[DFT-PBE] L10 NiMn(110) surface, 6.1 Å film: surface energy = 1.76 J/m²
[PET-MAD-S 1.6 (machine-learned potential)] Ta3Ti in Cmmm, (010) surface, 4.7 Å film: surface energy = 2.39 J/m²
[DFT-PBE] hcp Zn(10-10) surface in P6_3/mmc, 6.8 Å film: surface energy = 0.64 J/m² [measured: Zn (P63/mmc): mean surface energy 0.83 J/m² (solid at melting point)]
[r2SCAN+rVV10] AgCoGaO3 in Pmn21, (100) surface, 8.0 Å film (remark: doubtful: it includes the strain energy of another functional's geometry): surface energy = 0.85 J/m²
[optB88-vdW] TaNbN2(100) surface in Imm2, 5.8 Å film (remark: doubtful: it includes the strain energy of another functional's geometry): surface energy = 3.53 J/m²
[DFT-PBEsol] Ga2Al3As5(11-20) surface in Cm, 4.0 Å film: surface energy = 0.63 J/m²
[SevenNet-0 (machine-learned potential)] Zn5SeTe4(11-20) surface in R3m, 8.5 Å film: surface energy = 0.20 J/m²
[PET-OMat-S (machine-learned potential)] WMo2AlN4 in Cm, (010) surface, 7.7 Å film: surface energy = 1.20 J/m²
[DFT-PBE] hcp Cd(0001) surface, 13.2 Å film: surface energy = 0.24 J/m² [measured: Cd (phase not stated): mean surface energy 0.675 J/m² (563 to 573 K)]
[DFT-PBEsol] WMo2(010) surface in Fmmm, 11.1 Å film: surface energy = 3.24 J/m²
[DFT (LDA)] SnTe2(001) surface in Pa-3, 7.5 Å film (remark: doubtful: it includes the strain energy of another functional's geometry): surface energy = 0.19 J/m²
[DFT-PBE] TiTa2(0001) surface in P-3m1, 5.7 Å film (remark: doubtful: it includes the strain energy of another functional's geometry): surface energy = 2.59 J/m²
[optB88-vdW] TaNbP2(010) surface in Pc, 4.7 Å film (remark: doubtful: it includes the strain energy of another functional's geometry): surface energy = 2.17 J/m²
[MACE-MPA-0 (machine-learned potential)] AlB2-type VB2 in P6/mmm, (11-20) surface, 9.0 Å film: surface energy = 3.39 J/m²
[DFT-PBE] delta-AuSn(10-10) surface in P6_3/mmc, 3.8 Å film: surface energy = 0.43 J/m²
[DFT-PBE] CuPt-ordered GaAlAs2 in R3m, (11-20) surface, 12.0 Å film (remark: doubtful: it includes the strain energy of another functional's geometry): surface energy = 0.68 J/m²
[DFT (LDA)] Zn2SeTe in R3m, (11-20) surface, 8.4 Å film: surface energy = 0.41 J/m²
[DFT (r2SCAN)] MnP-type NiSi(100) surface, 13.0 Å film: surface energy = 2.36 J/m²
[SevenNet-l3i5 (machine-learned potential)] B2AlAsSb2(11-20) surface in P3m1, 7.6 Å film: surface energy = 0.81 J/m²
[MACE-MPA-0 (machine-learned potential)] NiFe(100) surface in C2/m, 8.1 Å film: surface energy = 2.16 J/m²
[DFT-PBEsol] Au5CuSn6(100) surface in C2/m, 6.6 Å film: surface energy = 0.77 J/m²
[revPBE] CoFe(010) surface in Cmme, 4.0 Å film (remark: doubtful: it includes the strain energy of another functional's geometry): surface energy = 2.31 J/m²
[DFT-PBEsol] In2WO6(001) surface in P4_2/mnm, 19.3 Å film (remark: doubtful: it includes the strain energy of another functional's geometry): surface energy = 1.23 J/m²
[DFT-PBE] RuPdSi4(11-20) surface in R-3m, 8.0 Å film (remark: doubtful: it includes the strain energy of another functional's geometry): surface energy = 1.08 J/m²
[MACE-MPA-0 (machine-learned potential)] Ga-I(010) surface, 11.5 Å film: surface energy = 0.60 J/m² [measured: Ga (Cmce): mean surface energy 0.77 J/m² (293 K)]
[DFT-PBE] NiTeSe(11-20) surface in P3m1, 9.3 Å film (remark: doubtful: it includes the strain energy of another functional's geometry): surface energy = 0.57 J/m²
[DFT-PBEsol] HfTiN2(010) surface in C2/m, 9.3 Å film: surface energy = 2.90 J/m²
[MACE-MPA-0 (machine-learned potential)] ZrB12(001) surface in Fm-3m, 3.7 Å film: surface energy = 3.32 J/m²
[PET-OMAD-S (machine-learned potential)] InGaP2(100) surface in Pmn2_1, 6.0 Å film: surface energy = 0.70 J/m²
[PET-OMAD-S (machine-learned potential)] MgSiAs2 in Pna21, (010) surface, 12.6 Å film: surface energy = 0.59 J/m²
[DFT-PBEsol] ThCu2Si2(100) surface in P4/nmm, 4.1 Å film: surface energy = 1.62 J/m²
[DFT-PBE] FeW3 in Fm-3m, (110) surface, 8.7 Å film (remark: doubtful: it includes the strain energy of another functional's geometry): surface energy = 2.99 J/m²